BaPdSn3 (I4mm) by HSE → computed band gap 0.00 eV
In3B3N4P2 (Amm2), at a pressure of 10 GPa by SCAN+rVV10 → computed band gap 0.00 eV
δ-Pd2Al3 (P-3m1) by GGA-PBEsol → computed band gap 0.00 eV
CsRbAgSb (P21/m) by GGA-PBEsol → computed band gap 1.12 eV
NpIr2Ge2 (I4/mmm) by HISS → computed band gap 0.00 eV
NbIrCuAl (F-43m) by GGA-PBEsol → computed band gap 0.00 eV
Sn8TeSe7 (Cm), in the Sn8TeS7 lattice by r2SCAN+rVV10 → computed band gap 0.35 eV
MgAl2Se4 (Ima2), C2-ordered by B1WC → computed band gap 2.48 eV
TaSn2PtS8 (P2/m) by TPSS → computed band gap 0.00 eV
GeTe2 (P2_1/c), in the SiTe2 lattice by HSE06+D3(BJ) → computed band gap 0.48 eV; vs experiment: GeTe2 (phase not stated): optical gap = 0.82 eV (film, annealed at 100 °C, partly crystallised, Tauc plot)
Co2Ni9As (P4/mmm), -2.4% biaxial strain in the (001) plane, other dimensions held by v2-sregTM → computed band gap 0.00 eV
ScBiS (P4/nmm) by GGA-PBEsol → computed band gap 0.00 eV